formula, symmetry, functional, calculated energy band gap [eV]
Na₂CdGe₂Se₆, "Cc, #9", rev-vdW-DF2, 1.28